Computed values

An N atom (in C8H19HfN2O2; bonded to 2 C and Hf; one of 2 alike) of the adsorbed product of the step O-Hf(NEtMe)3* + AcOH → O-Hf(NEtMe)2(OAc)* + HNEtMe (earlier: Hf(NEtMe)4 binds at O-H and loses NEtMe as HNEtMe) on α-cristobalite SiO2(101) slab with single (Q3) silanols at a coverage of 4.9 nm⁻² (at a coverage of 0.61/nm²) was studied in HSE06 ΔSCF on r2SCAN+rVV10 geometries (remark: not checked against measurements; the product may have lower forms), where its E_B(N 1s) − E_B(N 1s of N bonded to 2 C and one Hf in gaseous TEMAH) equals -0.07 eV.

An O atom (bonded to 1 H at 0.97 Å and 2 Si at 1.71 to 1.76 Å; bonded to the added H; 2.3 Å into the amorphous SiO2 from the interface) at interstitial H (charge +1; 3.3 Å into the amorphous SiO2 from the interface) in a stack of a-Al2O3/a-SiO2 stack was studied in PBEsol ΔSCF on HSE06 geometries (remark: atoms' shifts narrowly missed their lab check; one small model of the interface; includes this model's interface dipole), where its O 1s chemical shift from the average binding energy in the bulk-like region of the amorphous Al2O3 in the absence of the defect equals 4.28 eV, its initial-state contribution to the O 1s core-level shift relative to the mean line position inside defect-free amorphous Al2O3 equals 3.34 eV and its total minus initial-state O 1s BE shift, both measured from the mean line inside the amorphous Al2O3 with the defect absent equals 0.94 eV.

Within r2SCAN+rVV10, the band of the antisymmetric Mo-Cl stretch of Cl bonded to Hf and Mo (one mode per cell) at the reacting site after the step O-H* + MoOCl4 → O-MoOCl3* + HCl on hydroxylated monoclinic HfO2(-111), with 2.3 terminal OH and 2.3 bridging OH per nm² (1.3 nm² cell) (remark: other bonds also changed, which the equation doesn't show; the product may have lower forms) is found to have an average length of the bonds undergoing the stretching vibration of 2.359 angstrom and a Cartesian force constant of the bonded pair projected onto the bond axis of 8.5 eV/Å².

Within transition-state theory on r2SCAN+rVV10 with PBEsol's prefactor, W/Ti(0001) (single adatom) (remark: this method missed its lab check on barriers; functionals disagree on its spin) is found to have a hop frequency per pathway in the easiest direction at 25 °C of 4.2e+10 s⁻¹.

A defect pair of an arsenic atom occupying a silicon lattice site and a chlorine atom occupying a carbon lattice site in 4H-carborundum (4H polytype, charge +1, spin 1/2, on the hexagonal site of C and the hexagonal site of Si, about Cs symmetry, nucleus: Si with 3 C at 1.83 Å and 1 Cl at 2.45 Å, with the most spin) was studied in DD-PBE0 on HSE06 geometries (remark: the isotropic part lacks core polarization), where its isotropic HFCC of ²⁹Si equals -88.6 MHz and its anisotropic HF interaction constant b for ²⁹Si (defined by A∥ = a + 2b) equals -41.0 MHz.

Within HSE06 hybrid DFT, a tungsten atom occupying an indium lattice site in indium monophosphide (InP) (total magnetization (μB): 2 for q = +1, 1 for q = 0) (remark: such values missed their lab check) is found to have a Franck–Condon energy E_FC in final charge state +1, from the ground-state geometry of initial charge state 0 of 0.09 eV, a mean number of phonons emitted (Huang–Rhys factor) on relaxing in charge state +1 from the charge 0 geometry of 4.5, an accepting-mode phonon energy ħΩ for charge state +1, along the +1/0 configuration coordinate of 17 meV, a Franck–Condon energy E_FC in final charge state 0, from the ground-state geometry of initial charge state +1 of 0.09 eV, a mean number of phonons emitted (Huang–Rhys factor) on relaxing in charge state 0 from the charge +1 geometry of 4.4 and an accepting-mode phonon energy ħΩ for charge state 0, along the +1/0 configuration coordinate of 17 meV.

Si on Hf's site near the interface of monoclinic HfO2(001) on amorphous SiO2 (site bonded to 7 O atoms, 0.4 Å on the monoclinic HfO2 side of interface 2) was studied in HISS (remark: one site in one model; shallow levels aren't counted; includes a wider rearrangement of the stack), where its lowest-energy charge state with the Fermi level at the valence-band maximum of monoclinic HfO2 equals 2 e and its lowest-formation-energy charge state for E_F at the conduction band edge of m-HfO2 equals -2 e.

Within ωB97M-V//ωB97X-D3(BJ), the gas-phase dissociation RuH(hfac)(CO)2 → RuH(CO)2 + hfac (hfac: hexafluoroacetylacetonato) (remark: not checked against measurements) is found to have a BDE(0 K) of 4.68 eV.

zinc blende ZnO with Al on 8.33% of the cation sites and compensating vacancies on 4.17% of the cation sites (stress-free, one quasi-random Zn42Al4O48 cell) was studied in r2SCAN+rVV10, where its a-axis length equals 4.517 angstrom.

Within r2SCAN+rVV10, a zero-bias junction of FE ZrO2(001) (Pca2_1) with Ti-terminated TiB2(0001) on both sides (8 cation planes thick, AlB2-type TiB2 strained to fit the film, abrupt single-domain model, polarization counted from cubic fluorite, at the interface that the polarization points toward) (remark: not checked against measurements; the film became distorted at an interface; the film reconstructed here) is found to have an interfacial separation (outermost film cations to first electrode plane) of 2.66 angstrom, a rumpling of the electrode's first atomic plane of 0.15 angstrom, a net charge of the nearer electrode half by Bader partitioning, normalised to interface area of 5.66 e/nm², a mean O Bader charge (outermost O sites of the film) of -1.40 e and a maximum O–cation rumpling at the film's termination (positive for O outward) of 1.52 angstrom.

Within ωB97X-D3(BJ), the gas-phase protolysis Sc(acac)3 + HI → Sc(acac)2I + Hacac (Hacac: acetylacetone (enol), acac: acetylacetonate) is found to have a length of the first reactant's scandium–oxygen bond undergoing reaction of 2.09 angstrom, a Sc–O Mayer bond order in the first reactant (reacting bond) of 0.92, a Hirshfeld charge of Sc in the first reactant of 0.54 e, a second reactant's reacting H–I bond length of 1.61 angstrom and a MBO(H–I) for the reacting bond in the second reactant of 0.99.

Within HSE06 hybrid DFT, a defect pair of a nitrogen atom occupying an oxygen lattice site and a vacant scandium site in C-type scandium sesquioxide (most favourable atomic arrangement for each defect charge) (remark: not checked against measurements) is found to have a variation in defect formation energy with Fermi level at the top of the valence band, charge state +2, isotropic volume change of -1.5% of 68 meV, a variation in defect formation energy with Fermi level at the top of the valence band, charge state +2, isotropic volume change of +1.5% of -87 meV, a formation energy relative to the unstrained crystal at -2% biaxial strain in the (001) plane, most stable orientation, defect charge +2, Fermi energy at the valence band edge of 144 meV, a formation energy relative to the unstrained crystal at +2% biaxial strain in the (001) plane, most stable orientation, defect charge +2, Fermi energy at the valence band edge of -35 meV, a ΔE_form (-1% strain, uniaxial stress ∥ [110], q = +2, E_F at VBM, most stable orientation) of 8 meV and a ΔE_form (+1% strain, uniaxial stress ∥ [110], q = +2, E_F at VBM, most stable orientation) of -21 meV.

the reaction Ir(CH2CHCH2)3(g) → Ir(s) + CH2CCH2(g) + 3 C2H2(g) + 5/2 H2(g) was studied in RPBE//rev-vdW-DF2 (remark: this method missed its lab check, putting depositions too far uphill), where its reaction energy without zero-point or thermal corrections equals 6.70 eV, its Δ_rG at 200 °C, p_i = 1 bar for every gas equals 1.90 eV, its Δ_rG at 300 °C, p_i = 1 bar for every gas equals 1.07 eV and its Δ_rG at 400 °C, p_i = 1 bar for every gas equals 0.23 eV.

Within r2SCAN meta-GGA, an O atom (bonded to 4 In at 2.19 to 2.41 Å) in a-In–Ga–Zn–O with cation ratio In:Ga:Zn = 2:1:2 (quenched sample no. 5, free of defects) (remark: such values missed their lab check; a learned potential made the glass) is found to have a ¹⁷O NMR quadrupolar coupling parameter C_Q of -2.60 MHz and an electric field gradient asymmetry parameter of 0.59.

Within r2SCAN meta-GGA, dissolved Cd in TaC in Fm-3m (rich limits set by the pure elements or spontaneous vacancies, ignoring other compounds) (remark: this method missed its lab check; this route is in doubt) is found to have an equilibrium activation energy for diffusion by the Ta vacancy mechanism, relative to its most stable site (Ta-rich limit) of 7.83 eV and a C-rich equilibrium activation enthalpy of diffusion via V_Ta, with its most stable site as the zero of energy of 7.20 eV.

Within dielectric-dependent range-separated hybrid r2SCAN, Ta replacing one Mo atom in an isolated Janus MoSSe monolayer of 2H type (remark: a charge is only barely stable; such values missed their lab check) is found to have a (+/0) level relative to the valence band maximum of 0.14 eV, a (+/0) level's depth below the conduction band minimum of 2.45 eV and a (+1/0) transition level referenced to vacuum of -6.19 eV.